Calculated properties

Formula & Symmetry & System & Method & Remark & Result \\
\hline
sublimation Mg2(dmamp)2(acac)2(s) → Mg2(dmamp)2(acac)2(g) & - & molecular solid, P$\bar{1}$, 1 f.u. per primitive cell & rev-vdW-DF2 & this method missed its lab check on differences between like compounds; probably too high, as the crystal has no thermal expansion or disorder & sublimation entropy ΔS$_{sub}$ at 298 K and 1 bar 285 J/(mol K) \\
amorphous InGaZnO4 & - & O atom (neighbours Ga at 1.84 Å (which has 3 O), Zn at 1.97 Å (4 O), In at 2.15 Å (4 O); 2.6 Å from the defect) at an O vacancy holding one H (charge 0; as H on metal; the missing O was bonded to 1 Ga and 2 Zn; nearest metals Ga at 1.7 Å, Zn at 2.1 Å, In at 2.6 Å, Zn at 3.0 Å and Zn at 3.4 Å) & HSE06 on r²SCAN geometries & not checked against measurements; a learned potential made the glass; this form is never the stable one in HSE06 & isotropic hyperfine interaction constant of the ¹⁷O nucleus -78.0 MHz; principal ¹⁷O hyperfine coupling constant of smallest magnitude -60.0 MHz; principal ¹⁷O HFCC (middle in magnitude) -60.0 MHz; principal value of A(¹⁷O) with the largest magnitude -114 MHz \\
net deposition reaction MoBr$_{4}$ (g) + 4⁄3 NH$_{3}$ (g) -> Mo (s) + 2⁄3 N$_{2}$ (g) + 4 HBr (g) & - & - & ωB97M(2) with measured sublimation enthalpies & the same calculation in ωB97M-V missed its lab check & ΔH$_{rxn}$(298 K) 0.83 eV \\
otherwise bare Ge(001)-(2×1) & - & reaction Cl* + H* → HCl(g) (recombinative desorption) at neighbouring atoms of two dimers in one row (Ge-Cl and Si-H), surface cell area 2.56 nm² & RPBE//r²SCAN+rVV10 & not checked against measurements & reaction energy ΔE$_{r}$ to the isolated products 1.51 eV \\
zirconium mononitride & Fm$\bar{3}$m & aluminum incorporated on the zirconium sublattice (AlZr) & PBEsol on r²SCAN geometries & not checked against measurements & dissolution energy of Al with elemental bulk Al and Zr as reference states 2.49 eV \\
SiCl$_{4}$ on m-ZrO$_{2}$($\bar{1}$11) bearing 2.3 singly coordinated OH, 2.3 bridging OH and 2.3 molecular H$_{2}$O per nm² & - & not dissociated, surface concentration 0.75E14 cm-2 & r²SCAN+rVV10 & at best metastable, as a reacted form is lower in r2SCAN+rVV10; a bond of the surface opens & surface preparation energy (distortion to the adsorption geometry) 2.71 eV; adsorbate contribution to the deformation energy 4.10 eV; interaction energy between the deformed adsorbate and the deformed surface -8.35 eV; nonlocal dispersion contribution to the adsorption energy -0.62 eV; zero-point energy change upon adsorption (ΔZPE) 0.03 eV; maximum harmonic frequency of the adsorbate 661 cm⁻¹ \\
superlattice of alternating (110) layers of rock-salt MgO and CaO & - & 3 and 1 cation planes in turn, stress-free, space group Pmmm & r²SCAN+rVV10 & not checked against measurements & effective coordination number (ECN) of calcium 6; max. Ca displacement from ideal site 0.00 Å; max. O displacement from ideal site 0.15 Å \\
p(2×2)-O/Ir(111) (0.25 ML, fcc hollow) & - & C atom (bonded to H and 2 C, and to Ir of the surface) of intact adsorbed hexafluoroacetylacetone (enol), areal coverage of 0.98 per square nanometer & r²SCAN on r²SCAN+rVV10 geometries & a bond of the surface opens & ground-state q$_{Bader}$(C) -0.10 e; net Bader charge of the core-ionized carbon atom, core-hole charge included -1.00 e; ΔN$_{Bader}$ of the adsorbate (core-hole state minus ground state, overestimates charge transfer) 0.79 \\
bare (110) surface of rutile SnO$_{2}$ & - & etch step CHF3(g) → CF2 (near the surface, with no covalent bond to it) + F (on 1 Sn) + H (on 1 O) (CHF3 breaking its C-F bond), 1.29 nm² supercell & r²SCAN+rVV10 & sensitive to the slab's thickness & fluorine–carbon separation in the transition state for the bond that breaks 1.97 Å; ν$_{imag}$(TS) (lower bound) 278 cm⁻¹ \\
an isolated pair of neutral Sc and Y atoms & - & lowest electronic state found & scalar-relativistic r²SCAN & - & energy of the highest occupied orbital at an internuclear distance of 2 Å -2.65 eV; energy of the highest occupied orbital at an internuclear distance of 2.2 Å -2.81 eV; energy of the highest occupied orbital at an internuclear distance of 2.4 Å -2.68 eV \\
gas-phase reaction Mo(CH2CHCH2)4 → Mo(CH2CHCH2)3 + CH2CHCH2 & - & - & ωB97M(2)//PBE0-D3(BJ) & not checked against measurements; far from the other functionals & enthalpy change for the reaction at 298 K 241.1 kJ/mol \\
V_O near the interfaces of a HfO$_{2}$/SiO$_{2}$ bilayer on Si(110) & - & first SiO$_{2}$/a-HfO$_{2}$ interface (no. 2), 1.5 Å inside the HfO$_{2}$, site coordination 3 Hf & DFT (r2SCAN) & one site in one model; one charge is only metastable; a lower structure may be missing; the same calculation in HSE06 missed its lab check & trap energy E$_{T}$ − E$_{V}$ for the +2/+1 transition, referenced to the Si valence band -0.06 eV \\
wz-GaN with a cation-site B concentration of 4.17% & - & zero stress, single Ga$_{46}$B$_{2}$N$_{48}$ SQS, homogeneous polarization switching via the nonpolar h-BN-like phase & r²SCAN+rVV10 & this method missed its lab check; real films switch at far lower fields & E$_{c}$,int from the path's maximum slope, forward direction 38.4 MV/cm; intrinsic coercive field from the maximum slope of the switching path, backward 38.4 MV/cm \\
an O vacancy holding two H in amorphous Ga-Zn oxide (Ga:Zn = 1:1) & - & mean over sites & DD-PBE0 + transition-state theory with r²SCAN prefactors & a learned potential made the glass; not checked against measurements & log10 of the lowest-barrier reaction rate (per second) from two H on metals to H$_{2}$ at 100 °C in charge state 0 -6.0; log10 of the lowest-barrier reaction rate (per second) from two H on metals to H$_{2}$ at 250 °C in charge state 0 -0.4; log10 of the lowest-barrier reaction rate (per second) from two H on metals to H$_{2}$ at 400 °C in charge state 0 2.8 \\
clean Cu(111) & - & reaction Hf(NEtMe)4 → C12H31HfN4* + H* (by C-H scission; Hf(NEtMe)4 = tetrakis(ethylmethylamido)hafnium) at a full inhibitor layer of ethanol (bound by EtOH → C2H5O* + ½ H2; 4.7 per nm²), less one molecule per cell,, 1.48 nm² surface unit cell & optB88-vdW//r²SCAN+rVV10 & not checked against measurements; a product has no bond to the surface, and might desorb & final-state energy with products adsorbed, relative to reactants at infinite separation -0.08 eV \\
an isolated pair of neutral V and Nb atoms & - & lowest electronic state found, relative to the separate atoms & scalar-relativistic MP2 & not checked against measurements; far from CCSD(T), as second order isn't enough & interaction energy at a separation of 1.2 Å 27.64 eV; interaction energy at a separation of 1.3 Å 11.55 eV; interaction energy at a separation of 1.4 Å 1.470 eV; interaction energy at a separation of 1.5 Å -4.726 eV; interaction energy at a separation of 1.6 Å -8.416 eV \\
silicon (100) surface in the 2×1 reconstruction with one hydrogen atom bonded to each dimer atom & - & C atom (in C3H6O2; bonded to 3 H and C) of reacted EtCOOH (inserted into a surface Si-Si bond), areal coverage of 0.85 per square nanometer & PBEsol ΔSCF on r²SCAN+rVV10 geometries & not checked against measurements; other products may be lower & core-level C 1s binding-energy shift (relative to C bonded to 3 H and C in gaseous EtCOOH) -0.98 eV \\
gas-phase reaction RhCp(chd) + H2 → RhH(chd) + CpH & - & chd: 1,3-cyclohexadiene & CCSD(T)//PBE0-D3(BJ) & not checked against measurements & ΔH(298 K) of reaction 253.8 kJ/mol \\
one Ru atom on free-standing monolayer 1H-MoS2 with O in place of both S atoms of one column & - & - & r²SCAN+rVV10 & not checked against measurements; assumes that the spin changes freely & barrier to cross the sheet from its landing position 2.67 eV \\
(0001) face of β-Si$_{3}$N$_{4}$ bearing 6.0 NH$_{2}$ and 6.0 NH per 100 Å² & - & reaction N-H* + SiHCl3 → N-SiCl3* + H2 (first ligand exchange), 1.50 nm² surface cell & transition-state theory on r²SCAN+rVV10 & this method missed its lab check on barriers & log10(k/s⁻¹) from the adsorbed state at 300 °C 1.6; log10(k/s⁻¹) from the adsorbed state at 400 °C 3.1 \\
gaseous Ti(MeCp)Br3 & - & name: tribromo(methylcyclopentadienyl)titanium & ωB97X-D3(BJ) & - & shortest Ti–C bond length (central atom to ligand) 2.313 Å; maximum centre-to-ligand Ti–C distance 2.324 Å; central atom–ligand distance d(Ti–Br) 2.362 Å; minimum bond angle θ(Br–Ti–Br) 103 degrees; largest Br–Ti–Br bond angle 104 degrees; Br-Ti-MeCp angle 115 degrees \\
amorphous SiO2 with 4.1 OH per nm² & - & reaction OH* + tBuCOOH → O2CtBu* + H2O (tBuCOOH = pivalic acid), 1.45 nm² cell, gas at 10 Pa & transition-state theory on HSE06-D3(BJ)//r²SCAN+rVV10 & r2SCAN+rVV10 missed its lab check on sticking probabilities; one patch of a glass that a learned potential made; the saddle covers only part of the step; the slab has a lower form & lg(r$_{net}$ / s⁻¹) per site, competing pathways excluded, T = 150 °C -2.4; lg(r$_{net}$ / s⁻¹) per site, competing pathways excluded, T = 250 °C -1.7; lg(r$_{net}$ / s⁻¹) per site, competing pathways excluded, T = 350 °C -1.7; lg(r$_{net}$ / s⁻¹) per site, competing pathways excluded, T = 450 °C -1.7 \\
aluminium & Fm$\bar{3}$m & oxygen interstitial at an intrinsic-type stacking fault with (111) fault plane, vs. its ground-state site in the bulk crystal & PBEsol on rescaled r²SCAN geometries (VASP) & not checked against measurements & site energy ΔE for 4-fold Al coordination, 2.9 Å from the central plane of the planar defect 0.008 eV \\
clean Ge(001)-2x1 & - & reaction Si2H6(g) → Si2H5* + H* (dissociative adsorption; Si2H5 goes to the Sn atom and H to the Ge atom) at neighbouring atoms of two dimers in one row (bare Ge and bare Sn), surface cell area 2.56 nm² & transition-state theory on RPBE//r²SCAN+rVV10 & r2SCAN+rVV10 missed its lab check on barriers & log10 r (r in s⁻¹ per free site), from the gas phase at 1 Torr and 300 °C -7.3; log10 r (r in s⁻¹ per free site), from the gas phase at 1 Torr and 400 °C -6.0; log10 r (r in s⁻¹ per free site), from the gas phase at 1 Torr and 500 °C -5.0 \\